| crystal | functional | remark | result |
|---|---|---|---|
| RuAl(110)/ZrSiO$_{4}$(100) | r2SCAN+rVV10 | - | minimum interfacial distance 1.85 angstrom; interfacial dipole 0.36 eV |
| GaAsP (P fraction 0.5625)–InGaP (In fraction 0.1875) heterointerface on GaAs$_{0.5625}$P$_{0.4375}$(001) | HSE06 with spin–orbit coupling | - | electron barrier from the first layer into the second layer -0.077 eV; hole barrier from the first layer into the second layer 0.221 eV; calculated bandgap of the first layer 1.963 eV; calculated bandgap of the second layer 2.108 eV |
| Ti$_{3}$SiC$_{2}$(10$\bar{1}$2)/PbSe(100) | r2SCAN+rVV10 | this method failed a lab check: work of separation | separation work 1.13 J/m2 |
| NbTe$_{4}$(100)/YPtSb(110) Schottky contact | r2SCAN+rVV10 with HSE06 band edges | this method failed a lab check: a barrier's change between two metals on one substrate | barrier height Φ$_{Bn}$ 0.90 eV; barrier height Φ$_{Bp}$ -0.26 eV |